DFT results

formula; symmetry; method; result
orthorhombic Y₂Au₃Al₅; Ibam, No. 72; DFT (r2SCAN); "bare conduction-electron plasma energy Ep 3.87 eV; minimum Drude plasma frequency over polarization directions 3.71 eV; lowest plasmon frequency 14.13 eV; total solar absorptance of an opaque surface 42 %; luminous transmittance of a 10 nm thick film 29 %; hyperbolic bandwidth 0.00 eV"
orthorhombic Sr₂NiSn₃; Fmmm, No. 69; DFT (r2SCAN); "bare conduction-electron plasma energy Ep 3.04 eV; minimum Drude plasma frequency over polarization directions 2.05 eV; lowest plasmon frequency 11.61 eV; total solar absorptance of an opaque surface 55 %; luminous transmittance of a 10 nm thick film 34 %; hyperbolic bandwidth 0.00 eV"
triclinic Pd₂Pt₅P₂; P1̄, No. 2; DFT (r2SCAN); "bare conduction-electron plasma energy Ep 4.36 eV; minimum Drude plasma frequency over polarization directions 3.90 eV; plasmonic FOM (−Re ε/Im ε) at 633 nm 0.15; total solar absorptance of an opaque surface 39 %; luminous transmittance of a 10 nm thick film 22 %; hyperbolic bandwidth 0.00 eV"
hexagonal Sc₃Ag₂In₃; P6̄2m, No. 189; DFT (r2SCAN); "bare conduction-electron plasma energy Ep 3.99 eV; minimum Drude plasma frequency over polarization directions 3.11 eV; lowest plasmon frequency 12.31 eV; plasmonic FOM (−Re ε/Im ε) at 633 nm 0.22; total solar absorptance of an opaque surface 41 %; luminous transmittance of a 10 nm thick film 31 %"
tetragonal CaRhCuGe₂; I4̄m2, No. 119; DFT (r2SCAN); "bare conduction-electron plasma energy Ep 5.07 eV; minimum Drude plasma frequency over polarization directions 5.02 eV; lowest plasmon frequency 15.19 eV; plasmonic FOM (−Re ε/Im ε) at 633 nm 0.70; total solar absorptance of an opaque surface 40 %; luminous transmittance of a 10 nm thick film 52 %"
Y2Cu4ZnGe3; P-4m2; DFT (r2SCAN); "bare conduction-electron plasma energy Ep 4.96 eV; minimum Drude plasma frequency over polarization directions 4.45 eV; lowest plasmon frequency 15.22 eV; plasmonic FOM (−Re ε/Im ε) at 633 nm 0.00; total solar absorptance of an opaque surface 41 %; luminous transmittance of a 10 nm thick film 32 %"
tetragonal La₂Pd₂Pt₄Si; I4/mmm, No. 139; DFT (r2SCAN); "bare conduction-electron plasma energy Ep 3.34 eV; minimum Drude plasma frequency over polarization directions 3.10 eV; lowest plasmon frequency 11.63 eV; plasmonic FOM (−Re ε/Im ε) at 633 nm 0.13; total solar absorptance of an opaque surface 44 %; luminous transmittance of a 10 nm thick film 28 %"
tetragonal LaCuAuSi₂; I4̄m2, No. 119; DFT (r2SCAN); "bare conduction-electron plasma energy Ep 4.63 eV; minimum Drude plasma frequency over polarization directions 4.50 eV; lowest plasmon frequency 14.62 eV; onset of interband transitions 0.37 eV; total solar absorptance of an opaque surface 47 %; luminous transmittance of a 10 nm thick film 26 %"
DyMn2; Fd-3m; DFT (r2SCAN); "bare conduction-electron plasma energy Ep 1.44 eV; lowest plasmon frequency 13.97 eV; plasmonic FOM (−Re ε/Im ε) at 633 nm 0.17; total solar absorptance of an opaque surface 45 %; luminous transmittance of a 10 nm thick film 31 %; average interband ε₂ between 800 and 2500 nm 36"
orthorhombic CaNiRu; Imma, No. 74; DFT (r2SCAN); "bare conduction-electron plasma energy Ep 4.81 eV; minimum Drude plasma frequency over polarization directions 3.20 eV; lowest plasmon frequency 10.23 eV; plasmonic FOM (−Re ε/Im ε) at 633 nm 0.37; total solar absorptance of an opaque surface 36 %; luminous transmittance of a 10 nm thick film 22 %"
hexagonal Y₃Mg₃ZnGa₂; P6̄2m, No. 189; DFT (r2SCAN); "bare conduction-electron plasma energy Ep 2.82 eV; minimum Drude plasma frequency over polarization directions 1.89 eV; lowest plasmon frequency 12.89 eV; plasmonic FOM (−Re ε/Im ε) at 633 nm 0.08; total solar absorptance of an opaque surface 39 %; luminous transmittance of a 10 nm thick film 18 %"
orthorhombic PtSi₂; Pnnm, No. 58; DFT (r2SCAN); "bare conduction-electron plasma energy Ep 4.05 eV; minimum Drude plasma frequency over polarization directions 3.37 eV; lowest plasmon frequency 19.26 eV; total solar absorptance of an opaque surface 55 %; luminous transmittance of a 10 nm thick film 34 %; hyperbolic bandwidth 0.00 eV"